First-principles data

Task: estimate the rev-vdW-DF2 result for SiH₂SiH₂/IrSi(011), Si-terminated, axes b < a < c (remark: an adsorbate has partly split; a pose with a barely broken bond is lower; some starts fell apart, so it may be short-lived).
Answer: shortest Si–Ir bond length between adsorbate and surface 2.39 Å, shortest adsorbate-surface Si-Si bond length 2.28 Å, maximum Si-H bond length within the adsorbate 1.52 Å and Si-Si bond length of the adsorbed species 2.77 Å

Task: estimate the RPBE result for SiH₂ on clean Ir(111) (coverage 0.98 per nm², reacted: split into SiH (on Ir) and H (on Ir), 1 Si-H bond opened).
Answer: shortest bond from adsorbate Si to surface Ir 2.33 Å